First-principles data

At the HSE level, Ba₂Pd₃SiZn₄ (C222, no. 21) shows a theoretical energy band gap of 0.00 eV.
At the rev-vdW-DF2 level, Ta₂NbB₄ (Immm, no. 71) shows a theoretical energy band gap of 0.00 eV.